Calculated properties

Pt₂SnTaTe₈ (P2/m, monoclinic) was studied in r2SCAN+D3(BJ), where its mean distance between the tellurium site and the 3 closest atoms equals 2.800 Å.

AlGaInP₃ (Imm2, orthorhombic) was studied in PBE, where its reciprocal of the direction-averaged inverse hole effective mass equals 0.227 m₀, its polycrystalline shear modulus in the Voigt-Reuss-Hill approximation equals 41.71 GPa, its E_Hill equals 104.9 GPa, its νH equals 0.258 and its estimated Vickers hardness (empirical correlation) equals 6.299 GPa.